Calculated properties

r²SCAN+D3(BJ) run on rhombohedral Sc₅N₄ (R-3m), neutral nitrogen-site vacancy (V(N)) (site 1 of 2), 36-atom cell finished: density of states within about 0.4 eV of the Fermi level = 0.367 states/eV per atom